Calculations on the yttrium zinc germanide YZnGe (space group P63/mmc) with DFT-r2SCAN yield a heat of formation of -0.78 eV per atom.

With DFT-r2SCAN, we obtain for VRh2 intermetallic (space group Cmcm) a heat of formation of -0.36 eV per atom.

Calculations on the strontium aluminum phosphide Sr3Al2P4 (space group C2/c) with r2SCAN+rVV10 yield a heat of formation of -1.19 eV per atom.

Calculations on the gallium bismuth arsenide Ga4Bi3As (space group P-43m) with r2SCAN+rVV10 yield a heat of formation of -0.06 eV per atom.

With DFT-r2SCAN, we obtain for chalcopyrite-type ZnSnP2 a heat of formation of -0.28 eV per atom. Measurements on ZnSnP2 (I-42d) find a formation enthalpy of -86.6 kJ/mol.

Calculations on Co21Ga2B6 (space group Fm-3m) with DFT-r2SCAN yield a heat of formation of -0.11 eV per atom.

With DFT-PBEsol, we obtain for Co3InSn2 intermetallic (space group P6/mmm) a heat of formation of -0.10 eV per atom.

With DFT-r2SCAN, we obtain for CoGa2Al6 intermetallic (space group P-62m) a heat of formation of -0.12 eV per atom.

Calculations on SrBi2Nb2O9 (space group Cmc21) with DFT-r2SCAN yield a heat of formation of -2.50 eV per atom.

With DFT-PBEsol, we obtain for SrCaAl4 (space group Imm2) a heat of formation of -0.27 eV per atom.

Calculations on Hf8CN4 (space group R-3m) with DFT-r2SCAN yield a heat of formation of -1.36 eV per atom.

With DFT-r2SCAN, we obtain for the copper indium tungsten oxide CuInW2O8 (space group C2/c) a heat of formation of -2.00 eV per atom.

With r2SCAN+rVV10, we obtain for SiTe (space group R3m) a heat of formation of 0.23 eV per atom.

Calculations on the gallium titanium nitride GaTi3N2 (space group P63/mmc) with DFT-r2SCAN yield a heat of formation of -1.52 eV per atom.

With r2SCAN+rVV10, we obtain for defect chalcopyrite ZnGa2Te4 a heat of formation of -0.45 eV per atom.

Calculations on BaUSi2O8 (space group Cmcm) with DFT-r2SCAN yield a heat of formation of -3.23 eV per atom.

Calculations on TiBe intermetallic (space group Pm-3m) with DFT-r2SCAN yield a heat of formation of -0.16 eV per atom.

Calculations on Cs2MgSn intermetallic (space group Cmcm) with DFT-r2SCAN yield a heat of formation of -0.25 eV per atom.

Calculations on the zinc titanium nitride ZnTi4N3 (space group P63/mmc) with DFT-r2SCAN yield a heat of formation of -1.55 eV per atom.

Calculations on PtTl2 intermetallic (space group I4/mcm) with DFT-r2SCAN yield a heat of formation of -0.10 eV per atom.

Calculations on the titanium tin oxide Ti3SnO8 (space group Cmmm) with DFT-r2SCAN yield a heat of formation of -2.93 eV per atom.

Calculations on Hf2TcIn intermetallic (space group Fm-3m) with DFT-r2SCAN yield a heat of formation of -0.27 eV per atom.

With DFT-r2SCAN, we obtain for beta-Ga2O3 (space group C2/m) (NM calculation) a heat of formation of -2.09 eV per atom. Measurements on Ga2O3 (C2/m) find a formation enthalpy of -1080 kJ/mol (298 K).

With r2SCAN+rVV10, we obtain for zincblende InAs a heat of formation of -0.36 eV per atom. When it is measured, the formation enthalpy is -58.6 kJ/mol (298 K).

Calculations on Nb3Te4 (space group P63/m) with r2SCAN+rVV10 yield a heat of formation of -0.56 eV per atom.

With DFT-r2SCAN, we obtain for NbWNi6 intermetallic (space group P4/mmm) a heat of formation of -0.16 eV per atom.

Calculations on the titanium carbide Ti3C2 (space group P-3m1) (NM calculation) with DFT-r2SCAN yield a heat of formation of -0.85 eV per atom.

With r2SCAN+rVV10, we obtain for InGeSe (space group R-3m) a heat of formation of -0.43 eV per atom.

With DFT-r2SCAN, we obtain for ordered W0.875Mo0.125 (space group Im-3m) a heat of formation of 0.01 eV per atom.

Calculations on ordered Ga0.75Al0.25P (space group I-42m) with r2SCAN+rVV10 yield a heat of formation of -0.56 eV per atom.

With DFT-r2SCAN, we obtain for Ru2Si (space group Pnma) a heat of formation of -0.40 eV per atom.

With DFT-r2SCAN, we obtain for body-centered cubic Na a heat of formation of 0.00 eV per atom.